{"formula": "Ge(110), each top Ge atom capped by one H, after adsorption of 4.4 HCl nm⁻²", "case": "removal of one surface atom as GeCl4(g), 1.36 nm² slab cell", "xc": "RPBE//r2SCAN+rVV10", "remark": "not checked against measurements; a rebuilt layer, which a real surface needn't reach; an upper bound", "removal energy (at the easiest site found, with any ligands taken from the surface) [eV]": 0.71}
{"formula": "clean Au(111) surface after uptake of 13.7 Cl atoms/nm²", "case": "removal of one surface atom as AuCl3(g), 0.87 nm² slab cell", "xc": "RPBE//r2SCAN+rVV10", "remark": "not checked against measurements; a rebuilt layer, which a real surface needn't reach; an upper bound", "removal energy (at the easiest site found, with any ligands taken from the surface) [eV]": 0.32}
{"formula": "SrO-terminated (001) face of tetragonal SrTiO3, bare to begin with, after each of 2.5 O per nm² is replaced by 2 F", "case": "removal of one surface atom as TiF4(g), 1.21 nm² slab cell", "xc": "HSE06//r2SCAN+rVV10", "remark": "not checked against measurements; an upper bound", "removal energy (at the easiest site found, with any ligands taken from the surface) [eV]": 7.79}
{"formula": "initially bare diamond(100), with symmetric dimers (2×1), after adsorbing 7.9 HF per nm²", "case": "removal of one surface atom as CF4(g), 1.01 nm² slab cell", "xc": "r2SCAN+rVV10", "remark": "not checked against measurements; an upper bound; r2SCAN+rVV10's magnetism here may be an artefact", "removal energy (at the easiest site found, with any ligands taken from the surface) [eV]": 8.37}
{"formula": "H-covered buckled-dimer Si0.5Ge0.5(100)-p(2×2) (3.3 H per nm², starting from the bare surface)", "case": "removal of one surface atom as SiH(g), 1.23 nm² slab cell", "xc": "rev-vdW-DF2//r2SCAN+rVV10", "remark": "not checked against measurements; an upper bound; one random arrangement of the alloy", "removal energy (at the easiest site found, with any ligands taken from the surface) [eV]": 5.73}
{"formula": "(0001) surface of GaN, three quarters of its topmost gallium atoms capped by OH and the remainder by H2O, following adsorption of 5.7 HCl per square nanometer", "case": "removal of one surface atom as NH3(g), 1.05 nm² slab cell", "xc": "rev-vdW-DF2//r2SCAN+rVV10", "remark": "not checked against measurements; a rebuilt layer, which a real surface needn't reach; an upper bound; the polar slab has an unscreened field; the starting surface has a lower form", "removal energy (at the easiest site found, with any ligands taken from the surface) [eV]": 1.43}
{"formula": "otherwise bare anatase TiO2(001) slab carrying 5.5 adsorbed HBr per nm²", "case": "removal of one surface atom as TiBr4(g), 1.28 nm² slab cell", "xc": "rev-vdW-DF2//r2SCAN+rVV10", "remark": "not checked against measurements; a rebuilt layer, which a real surface needn't reach; an upper bound; the starting surface has a lower form", "removal energy (at the easiest site found, with any ligands taken from the surface) [eV]": 2.72}
{"formula": "HCl-adsorbed Cu2O(111) (surface density 14.5 HCl nm⁻², no preadsorbed species)", "case": "removal of one surface atom as CuCl(g), 1.24 nm² slab cell", "xc": "r2SCAN+rVV10", "remark": "not checked against measurements; a rebuilt layer, which a real surface needn't reach; an upper bound", "removal energy (at the easiest site found, with any ligands taken from the surface) [eV]": 2.72}
{"formula": "initially bare β-Si3N4(10-10), after adsorbing 6.8 HBr per nm²", "case": "removal of one surface atom as SiBr4(g), 1.32 nm² cell", "xc": "HSE06//r2SCAN+rVV10", "remark": "not checked against measurements; a rebuilt layer, which a real surface needn't reach; an upper bound", "removal energy (at the easiest site found, with any ligands taken from the surface) [eV]": 0.94}
{"formula": "7.5 O/nm² adsorbed on the initially bare 4H-SiC (11-20) surface", "case": "removal of one surface atom as Si(g), 1.07 nm² slab cell", "xc": "RPBE//r2SCAN+rVV10", "remark": "not checked against measurements; a rebuilt layer, which a real surface needn't reach; an upper bound", "removal energy (at the easiest site found, with any ligands taken from the surface) [eV]": 8.40}
{"formula": "initially clean NiSi(010) (Pnma setting, b the shortest axis) after adsorption of 14.2 S/nm²", "case": "removal of one surface atom as Ni(g), 1.13 nm² slab cell", "xc": "r2SCAN+rVV10", "remark": "not checked against measurements; a rebuilt layer, which a real surface needn't reach; an upper bound; the starting surface has a lower form", "removal energy (at the easiest site found, with any ligands taken from the surface) [eV]": 5.36}
{"formula": "initially bare GaAs(110), after adsorbing 11.8 Cl per nm²", "case": "removal of one surface atom as AsCl3(g), 1.35 nm² cell", "xc": "RPBE//r2SCAN+rVV10", "remark": "not checked against measurements; a rebuilt layer, which a real surface needn't reach; an upper bound", "removal energy (at the easiest site found, with any ligands taken from the surface) [eV]": 0.63}